Computed values

Ge₆S₃Se₂Te (Cm, no. 8), point defect Te_Se× (site 2 of 2), supercell size: 36 atoms by GGA-PBEsol → mean radial displacement of the defect's first coordination shell (positive outward) 0.085 Å, max. displacement of host atoms 0.124 Å
dysprosium molybdenum boride DyMoB₄ (Pbam, no. 55), (010) face, 11.6 Å thick layer by PBEsol+U+SOC → vacuum work function 4.30 eV
ordered Sn₀.₄Ge₀.₂Si₀.₄ (P-1, no. 2), point defect As_Ge, 1 out of 6 by PET-OMat-S (machine-learned potential) → substitution energy 0.17 eV
scandium sulfide Sc₃S₄ (P-1, no. 2), point defect Cl_S (4-fold site), 1 out of 16 by rVV10 (remark: doubtful: it includes the strain energy of another functional's geometry) → substitution energy 0.16 eV
Mn₂AgAl₃ intermetallic (P4/mmm, no. 123) by DFT-LDA → net magnetic moment μ 0.80 μB per atom
francium scandium silver chloride Fr₂ScAgCl₆ (Fm-3m, no. 225), (110) face, 7.3 Å thick layer by r²SCAN → electron affinity (EA) 3.16 eV
Sn₃Se₂S₄ (P-1, no. 2), sheet, 2L by r2SCAN+D3(BJ) → valence band maximum below the vacuum level 6.75 eV
lanthanum tantalate(001) (I4₁/a, no. 88), 11.5 Å thick layer by vdW-DF2 → computed min. direct gap 4.334 eV
ordered CsMg₀.₅Cd₀.₅Bi (P-4m2, no. 115), point defect Cd_Mg×, supercell size: 24 atoms by GGA-PBEsol → density of electronic states g(E) within roughly 0.4 eV on either side of the Fermi level 0.104 states/eV per atom
MgZn3Pt6Si2 (R3m) by HSE → computed band-gap energy 0.00 eV
Cs2Fe4Sb3P (Amm2) by PET-OMat-S (machine-learned potential) → E_form -0.11 eV/atom
LiTaCoGa intermetallic (F-43m, no. 216), (110) face, 8.3 Å thick layer by r²SCAN → average nearest-neighbor distance ⟨dNN⟩ 2.447 Å, z_max − z_min of the slab's atomic positions 8.870 Å, shortest interatomic distance d_min 2.343 Å
AcHgO₆I (P312, no. 149) by sX-LDA → computed largest eigenvalue gap in the neighborhood of the Fermi level 3.083 eV, computed energy separation between the highest filled and lowest empty states 3.083 eV
Zr₂NbCN₂(11-20) (P-3m1, no. 164), 9.6 Å thick layer by GGA-PBEsol → density of electronic states g(E) within roughly 0.2 eV on either side of the Fermi level 0.323 states/eV per atom
ordered Sn₀.₁₂₅Ge₀.₈₇₅Se₀.₈₇₅Te₀.₁₂₅ (Pmm2, no. 25), point defect V_Ge× (site 1 of 5), 32-atom supercell, elemental reference states by HSE (remark: doubtful: it includes the strain energy of another functional's geometry) → defect formation energy 0.30 eV
IrIn8O8 (I4/mmm), neutral C interstitial, 34-atom cell, from the pure elements by DFT-LDA (remark: doubtful: it includes the strain energy of another functional's geometry) → defect formation energy 1.46 eV
LaPtNiAl intermetallic (R3m, no. 160), point defect Ni_Al×, supercell size: 32 atoms by GGA-PBEsol → density of electronic states g(E) within roughly 0.4 eV on either side of the Fermi level 0.568 states/eV per atom
NiSn intermetallic (P6/mmm, no. 191), (10-11) face, 11.4 Å thick layer by r2SCAN+rVV10 → surface energy σ 1.44 J/m2
zirconium titanium sulfide Zr₂TiS₆ (P-3m1, no. 164), point defect Zr_Ti×, 36-atom supercell, elemental reference states by BEEF-vdW (remark: doubtful: it includes the strain energy of another functional's geometry) → defect formation energy -0.90 eV
strontium palladium telluride SrPdTe (P-6m2, no. 187), (11-20) face, 6.9 Å thick layer by PET-MAD-S 1.6 (machine-learned potential) → surface energy σ 0.79 J/m2
Ga₂Al₂BP₅ (Cm, no. 8) by r²SCAN → mean nearest-neighbour (NN) distance of aluminum for a coordination number of 4 2.352 Å, mean nearest-neighbour (NN) distance of boron for a coordination number of 4 2.079 Å
cubic perovskite strontium titanate, point defect Gd_Ti, 12.5% Gd substitution by GGA-PBEsol → unit-cell edge length a 3.945 Å, average distance from the dopant site to its 6 nearest neighbors 2.096 Å, ΔV/V (per-atom volumes) 4.227 %
CoNi₃ intermetallic (R-3m, no. 166), (11-20) face, 6.1 Å thick layer by GGA-PBEsol → surface energy σ 2.78 J/m2
SrMgZnGa₂ intermetallic (I-4m2, no. 119) by r²SCAN → volume per atom 21.9 Å3/atom
AgCo₄MnTe₇Se (R3m, no. 160) by GGA-PBEsol → E_form -0.16 eV/atom
Zr₂PdZn₂ intermetallic (P4/mbm, no. 127), (101) face, 10.0 Å thick layer by GGA-PBEsol → density of electronic states g(E) within roughly 0.2 eV on either side of the Fermi level 0.858 states/eV per atom
thortveitite-type scandium pyrogermanate, point defect Cu_Ge, 1 out of 8 by HSE → computed largest eigenvalue gap in the neighborhood of the Fermi level 2.962 eV, computed energy separation between the highest filled and lowest empty states 2.373 eV, cell spin magnetic moment 1 μ_B, maximum spin magnetic moment on a single atom 0.770 μ_B
lanthanum tungsten carbide LaW₈C₉ (R3m, no. 160), far configuration by AM05 → density of electronic states g(E) within roughly 0.4 eV on either side of the Fermi level 0.371 states/eV per atom
magnesium aluminum oxide Mg₆AlO₈ (Fm-3m, no. 225), point defect V_O× (5-fold site), supercell size: 60 atoms by GGA-PBEsol → density of electronic states g(E) within roughly 0.4 eV on either side of the Fermi level 0.487 states/eV per atom
indium cobalt nickel antimonide In₂CoNiSb₂, (11-20) film, t_film ≈ 9 Å, surface ∥ parent {110}_cubic, outermost Co → Au by r²SCAN → density of electronic states g(E) within roughly 0.2 eV on either side of the Fermi level 0.355 states/eV per atom
TiV₃C₂P₂ (P3m1, no. 156), point defect S_P (next to 3 Ti and 3 V), 1 out of 8 by HSE → substitution energy -0.26 eV
Au₇CuSn₈ intermetallic (P-3m1, no. 164), point defect V_Au× (site 2 of 4), supercell size: 48 atoms by DFT-LDA → density of electronic states g(E) within roughly 0.4 eV on either side of the Fermi level 0.367 states/eV per atom